| crystal | case | functional | remark | E(+1/0) − EV, with EV of In0.5Ga0.5As [eV] | E(0/-1) − EV, with EV of In0.5Ga0.5As [eV] |
|---|---|---|---|---|---|
| As on Ga's site with added H near the interface of Al2O3 on As-terminated In0.5Ga0.5As(001) | 2.3 Å into the In0.5Ga0.5As from interface 1, the upper As-terminated (001) face of In0.5Ga0.5As against Al2O3 | TASK | one site in one model; a metastable level in HSE06; the same calculation in HSE06 missed its lab check | 0.80 | 0.48 |